formula; functional; interatomic distance R(V-O) of the newly created bond in the first product [angstrom]; Mayer bond order of the new V-O bond in the first product; net atomic charge of V in the first product by Hirshfeld partitioning [e]; newly formed H–Cl bond distance in product 2 [angstrom]; Mayer bond index for the H-Cl bond formed in the second product
gas-phase reaction VCl4 + HCOOH → V(HCOO)Cl3 + HCl; ωB97X-D3(BJ); 1.95; 1.20; 0.39; 1.28; 0.99